{"formula": "Pd₆CuSn₂", "sg": "P4₂/mnm", "xc": "r2SCAN meta-GGA", "interband ε2 averaged over 800–2500 nm": 39}
{"formula": "RbPbAlTe₃", "sg": "Cmcm", "xc": "r2SCAN+rVV10", "calculated lowest direct bandgap including spin-orbit interaction [eV]": 0.94}